DFT results

With PET-OMat-S (machine-learned potential), we obtain for a neutral N interstitial in MgCu4Sn (F-43m) (24-atom cell, from the pure elements) a ΔE$_{f}$ of 1.95 eV.

Calculations on a neutral Ga vacancy (site 1 of 3) in Ga3Al2N5 (Cm) (30-atom cell, from the pure elements) with SevenNet-0 (machine-learned potential) yield a ΔE$_{f}$ of 7.57 eV.

With AM05, we obtain for a neutral Si vacancy (next to 4 Si) in Si2C (Imm2) (30-atom cell, Si-rich) (remark: doubtful: it includes the strain energy of another functional's geometry) a ΔE$_{f}$ of 0.83 eV.

Calculations on the point defect V$_\text{S}^{0}$ in trigonal titanium disulphide (TiS$_{2}$) (#164) (27-atom host supercell, S-rich regime) with PET-OMAD-S (machine-learned potential) (remark: doubtful: it includes the strain energy of another functional's geometry) yield a ΔE$_{f}$ of 1.82 eV.

With PET-OMAD-S (machine-learned potential), we obtain for the point defect H$_\text{i}^{0}$ in trigonal CGe$_{2}$Si$_{2}$Sn (#156) (-2% biaxial epitaxial strain on (0001) (ordered-phase indexing), 54-atom simulation cell, elemental phases as reference) a ΔE$_{f}$ of 0.71 eV.

With PBEsol, we obtain for a neutral Ag interstitial in 4H-Ag (P63/mmc) (36-atom cell, from the pure elements) (remark: doubtful) a ΔE$_{f}$ of 3.96 eV.

With r2SCAN, we obtain for the point defect Vac$_\text{N}^{0}$ (next to 6 W) in hexagonal N$_{3}$VW$_{2}$ (#187) (24-atom supercell, referenced to the pure elements) (remark: doubtful: it includes the strain energy of another functional's geometry) a ΔE$_{f}$ of 0.33 eV.

Calculations on the point defect V$_\text{W}^{0}$ in a sheet of tungsten(IV) telluride (WTe$_{2}$) (36-atom host supercell, Te-rich regime) with PBEsol (remark: doubtful) yield a ΔE$_{f}$ of 3.30 eV.